Sn6Ge7Te10S3 [R3]
functional: r²SCAN+rVV10
ρ_calc: 5.91 g/cm3
E_compound − E_competing phases: 54 meV atom⁻¹
cohesive energy Ec: 3.38 eV per atom

TiO2-II [Pbcn]
functional: DFT-r2SCAN
ρ_calc: 4.33 g/cm3
E_compound − E_competing phases: 8 meV atom⁻¹
cohesive energy Ec: 6.77 eV per atom
measured: density = 4.37 g/cm³ (srilankite); TiO2 (phase not stated): cohesive energy = 435 kcal/mol